First-principles data

Calculations on PbCu<sub>2</sub>SiS<sub>4</sub> (P3<sub>2</sub>21) with r2SCAN+rVV10 yield a volume of 19.7 Å³/atom. Calculations on a selenium self-interstitial in Hg<sub>2</sub>ZnSe<sub>3</sub> (mercury zinc selenide) (Cc) with r2SCAN+rVV10, against HSE06's band edges yield a defect's donor level, below the conduction-band bottom of 0.25 eV and a defect's deepest level, from the nearer band edge of 0.25 eV. With r2SCAN+rVV10, we obtain for orthorhombic perovskite cesium calcium iodide a volume of 44.7 Å³/atom. Calculations on a phosphorus interstitial in linnaeite (tricobalt tetrasulfide) with r2SCAN yield a change of the cell's net moment with one P atom added of 0.78 μB.